Q: What does DFT-PBE give for orthorhombic ordered Hf<sub>0.75</sub>Zr<sub>0.25</sub>N (Cmmm)?
A: The compression modulus is 264 GPa.

Task: estimate the PET-OMat-S (machine-learned potential) result for Ta2Mo3Co3 (Amm2) (remark: without LO-TO splitting).
Answer: highest Γ-point phonon frequency 246 cm-1

Q: What does PBE+D3(BJ) give for trigonal ordered ZrW<sub>0.5</sub>Mo<sub>0.5</sub>S<sub>4</sub> (P3m1) (under uniaxial strain of -0.75% in the [1-100] direction)?
A: The cell parameter a is 3.318 Å, the unit-cell parameter c is 24.14 Å, the density ρ is 5.159 g/cm^3, the average nearest-neighbor distance is 2.479 Å, the minimum distance from S to its nearest neighbors is 2.436 Å and the distance from sulfur to the furthest atom in its first coordination sphere is 2.527 Å.

Q: What does HSE06@PBE give for orthorhombic AlB<sub>7</sub>N<sub>8</sub> (Cmm2)?
A: The calculated energy gap is 5.3 eV.

Q: What does SevenNet-0 (machine-learned potential) give for Cu2PbSnTe4 (I-4)?
A: The lowest Γ-point phonon frequency excluding acoustic modes (imaginary reported as negative) is 27.91 cm-1.

Task: estimate the GFN1-xTB (tight binding) result for Al5As4Sb (I-4m2).
Answer: cell volume per atom 22 A^3/atom

Q: What does PET-OMat-S (machine-learned potential) give for trigonal Ge<sub>5</sub>Si<sub>7</sub> (P3m1) (-0.5% (10-10) biaxial strain)?
A: The strain energy is 0.610 meV/atom and the half-trace of the in-plane stress tensor (compression negative) is -0.880 GPa.

Task: estimate the SevenNet-0 (machine-learned potential) result for hexagonal RhRu<sub>5</sub> (P-6m2).
Answer: cell volume per atom 14 A^3/atom

Q: What does MACE-MPA-0 (machine-learned potential) give for cubic Ti<sub>4</sub>GeC<sub>3</sub> (P-43m)?
A: The C<sub>11</sub> is 157.7 GPa, the C<sub>12</sub> is 102.4 GPa and the C<sub>44</sub> is -69.97 GPa.

Task: estimate the DFT-PBEsol result for TaW3Ag (Cm).
Answer: cell volume per atom 16 A^3/atom

Q: What does DFT-PBEsol give for monoclinic Sn<sub>2</sub>NiPdAg<sub>4</sub> (Pm) ((001) biaxial strain, ε<sub>∥</sub> = +2%, ε<sub>⊥</sub> = 0)?
A: The density of states N(E) averaged over approximately E<sub>F</sub> ± 0.2 eV is 0.430 states/eV per atom, the strain energy is 7.345 meV/atom and the half-trace of the in-plane stress tensor (compression negative) is 4.841 GPa.

Q: What does DFT (LDA) give for TaN (P63/mmc)?
A: The density of states N(E) averaged over approximately E<sub>F</sub> ± 0.2 eV is 0.259 states/eV per atom, the average Fermi velocity is 4.933 10⁵ m/s, the shear modulus (VRH average) is 227.5 GPa, the isotropic Young's modulus in the Voigt–Reuss–Hill (VRH) scheme is 567.1 GPa, the E − E(P-62m) is 209.3 meV/atom and the Poisson's ratio from the Hill-averaged bulk and shear moduli is 0.246.
As measured, TaN (hexagonal) has a Young's modulus of 590 GPa.

Q: What does DFT-PBEsol give for cubic CdPt<sub>2</sub>Ca (Fm-3m)?
A: The average Fermi velocity is 6.570 10⁵ m/s.

Task: estimate the DFT-PBE result for Hf2SnSiO8 (I-4m2) (+1% biaxial strain in the (001) plane).
Answer: strain energy 2.582 meV/atom and half-trace of the in-plane stress tensor (compression negative) 3.297 GPa

Q: What does RPBE give for a two-dimensional (2D) nanosheet of SnSeS (in-plane strain: +3%, biaxial)?
A: The electron affinity is 5.4 eV.

Q: What does PW91 give for rhombohedral PtCrCs<sub>4</sub>F<sub>12</sub> (R-3m)?
A: The maximum spin magnetic moment on a single atom is 1.887 μB.